DFT results

According to LDA, MgHgF4 (Cmmm) (remark: doubtful) has a lowest zone-centre optic mode frequency (negative when imaginary) of -33.84 1/cm.

At the BLYP level, monoclinic GaB₃N₃As (#8) shows an electron effective mass of 0.83 m0.